Computed values

- ThGa [Pnma], neutral nitrogen at an interstitial site (N_i), supercell of 32 atoms: r2SCAN+rVV10 average DOS within approximately ±0.4 eV of the Fermi level 0.749 states/eV per atom